DFT results

MgSc3In2 (P4/mmm), (110) slab, 10.0 Å thick film / r²SCAN+rVV10 / surface energy 1.3 J/m²
In4PAs2Sb (I-42m), (100) slab, 9.2 Å thick film / DFT-PBEsol / surface energy 0.9 J/m²
CdHg3S2Te2 (R3m), (11-20) surface, 10.9 Å film / rMS-RPBEl (remark: doubtful: it includes the strain energy of another functional's geometry) / surface energy 0.0 J/m²
Li3NbO4 (I4/mmm), (100) slab, 4.1 Å thick film / r²SCAN+D3(BJ) / surface energy 0.7 J/m²
ZrNbO4 (C2/m), (001) slab, 12.8 Å thick film / DFT-HSE06 (remark: doubtful: it includes the strain energy of another functional's geometry) / surface energy 0.9 J/m²
TaIr8 (I4/mmm), (100) slab, 8.2 Å thick film / DFT-r2SCAN / surface energy 3.2 J/m²
In2Ga3P4As (Cm), (010) slab, 8.0 Å thick film / DFT (LDA) (remark: doubtful: it includes the strain energy of another functional's geometry) / surface energy 0.8 J/m²
Hf2PtSi2 (P4/mbm), (100) surface, 9.5 Å film / r²SCAN+SOC (remark: doubtful: it includes the strain energy of another functional's geometry) / surface energy 2.0 J/m²
Pt2AuZn6 (C2/m), (010) slab, 5.7 Å thick film / DFT-HSE06 (remark: doubtful: it includes the strain energy of another functional's geometry) / surface energy 1.3 J/m²
FeIrGa (P-62m), (10-10) slab, 16.4 Å thick film / DFT (LDA) (remark: doubtful: it includes the strain energy of another functional's geometry) / surface energy 2.4 J/m²
Zr4TiIn3 (I4/mmm), (100) surface, 8.7 Å film / DFT-PBEsol / surface energy 1.6 J/m²
InAuSb2 (P3m1), (11-20) slab, 6.4 Å thick film / r²SCAN+D4 (remark: doubtful: it includes the strain energy of another functional's geometry) / surface energy 0.3 J/m²
Pt5Au4 (I4/mmm), (100) slab, 8.5 Å thick film / MACE-MPA-0 (machine-learned potential) / surface energy 1.5 J/m²
Co2Pt (I4/mmm), (110) slab, 5.6 Å thick film / DFT-r2SCAN / surface energy 2.2 J/m²
ZnTiF6 (R-3), (11-20) surface, 13.3 Å film / DFT-HSE06 (remark: doubtful: it includes the strain energy of another functional's geometry) / surface energy 0.8 J/m²
Mg4Rh5Ge (P4/mmm), (110) slab, 4.3 Å thick film / DFT-r2SCAN / surface energy 1.6 J/m²